Calculations on monoclinic Nb2Rh2AsP (P21/m, #11) with BEEF-vdW yield a theoretical E_gap of 0.00 eV.

Calculations on rhombohedral Mg3Y4Bi (11-20) (R-3m, #166) (8.0 Å thin film) with HSE12s yield a theoretical E_gap of 0.00 eV.

With optB88-vdW, we obtain for a (100) film of AgCu4Al2 (about 8 Å thick (on the ordered crystal's own axes), with Ir for the outermost Ag) a theoretical E_gap of 0.00 eV.

Experimentally, bulk TiB (Pnma) has a band gap of 0 eV (a metal, no gap). Calculations on the (100) surface of TiB (Cmcm) (6.5 Å film) with HSEsol yield a theoretical E_gap of 0.00 eV.

With HSE06, we obtain for orthorhombic HPN2 (P212121, #19) a theoretical E_gap of 6.30 eV.

Calculations on V2Co2SiGe (P-4m2) with GW (G₀W₀@PBE) yield a theoretical E_gap of 0.86 eV.

Calculations on a two-dimensional crystal of trigonal PtSeTe (P-3m1, #164) (3 layers thick) with LDA yield a theoretical E_gap of 0.00 eV.

With HSE06, we obtain for tetragonal BaScP (101) (P4/nmm, #129) (7.8 Å thin film) a theoretical E_gap of 0.00 eV.

With HSE06+D3(BJ), we obtain for triclinic Pt2SeS2Te (P1, #1) a theoretical E_gap of 0.00 eV.

With HISS, we obtain for rhombohedral Ni3Sn2 (10-11) (R-3m, #166) (4.4 Å thin film) a theoretical E_gap of 0.00 eV.

With HISS, we obtain for hexagonal La3NiSn (10-10) (P63/mmc, #194) (6.4 Å thin film) a theoretical E_gap of 0.00 eV.

With HSE06, we obtain for a (010) thin film of TiCoNi2Al2 (slab thickness of about 12 Å, surface indexed in the ordered cell) a theoretical E_gap of 0.00 eV.